Simulation summary

formula; space group; method; result
monoclinic PuCuRbTeSe2; P21/m; r2SCAN+rVV10; "centroid of the occupied Pu 5f PDOS (EF = 0) -1.41 eV; Te 5s orbital occupancy per atom 1.8; centroid of the occupied Te 5s PDOS (EF = 0) -10.90 eV; Te 5p orbital occupancy per atom 4.6; centroid of the occupied Te 5p PDOS (EF = 0) -2.35 eV; Se 4p orbital occupancy per atom 4.6"
monoclinic TiTeSe4; P2/m; r2SCAN+rVV10; "B/G 1.52; longitudinal wave velocity 3.42 km s⁻¹; vt 2.03 km s⁻¹; mean sound speed 2.24 km s⁻¹; ΘD 228 K; minimum lattice thermal conductivity 0.48 W/(m K)"